Computed values

With DD-PBE0 on HSE06 geometries, we obtain for Ca on Si's site in 4H-SiC in P63mc (4H polytype, charge -1, spin 1/2, on the quasi-cubic site of Si, about Cs symmetry, nucleus: Si with 4 C at 1.86 to 1.90 Å, 1.86 Å from the atom with the most spin, mean of 3 alike) (remark: the isotropic part lacks core polarization) an isotropic ²⁹Si hyperfine coupling a of 24.2 MHz and an axial ²⁹Si hyperfine coupling b (A∥ = a + 2b) of 0.38 MHz. With HSE06, we obtain for a pair made of Bi on a lattice site and Zn on a lattice site in diamond cubic Si (charge 0, spin 1/2, about Cs symmetry, nucleus: Si with 4 Si at 2.35 to 2.36 Å, 3.76 Å from the atom with the most spin) (remark: probably depends on the cell's size; the isotropic part lacks core polarization) an isotropic ²⁹Si hyperfine coupling a of -11.7 MHz and an axial ²⁹Si hyperfine coupling b (A∥ = a + 2b) of -4.95 MHz.